Computed values

formula	space group	case	functional	result
HgB4O7	Pmn21	at 300 K	r2SCAN	κ_L along a 4.4 W/m·K; b-axis lattice thermal conductivity 8.9 W/m·K; lattice thermal conductivity κ_l in the c direction 8.1 W/m·K
Sr₂NH	R-3m	-	r2SCAN	electronic contribution to the dielectric constant 5.04; ionic dielectric constant 13.2; optical refractive index 2.24; Δn 0.062; optical reflectivity at photon energies below E_g 0.147; electronic polarizability volume 10.8 Å³ per formula unit
LiCaPb	P-6m2	-	PBEsol with spin–orbit coupling	ħω_p,a 2.2 eV; plasma frequency ω_p along c 1.9 eV
AlPSe₄	I222	at 300 K	r2SCAN+rVV10	50% quantile of the κ_L-weighted phonon frequency distribution 64 cm^-1; 90% quantile of the κ_L-weighted phonon frequency distribution 180 cm^-1